DFT results

Within the relaxation of a second structure type (r²SCAN+rVV10), NaAlO2 (space group P41212) is found to have a computed functional's gap in the α-NaFeO2-type form of 5.93 eV.